{"formula": "pristine β-Ga2O3(010)", "case": "surface Ga atom (bonded to 5 O; 1.8 Å below the adsorbate-free surface's top heavy atom) beside reacted SiH2I2 (split into SiH2 (on O) and 2 × I (on Ga)), coverage 0.73 per nm²", "xc": "r2SCAN on r2SCAN+rVV10 geometries", "remark": "the surface is metastable, as it has a lower form; other products may be lower", "Bader charge of Ga (ground state) [e]": 1.95, "Bader charge of Ga (with the core hole, counting its charge) [e]": 2.31}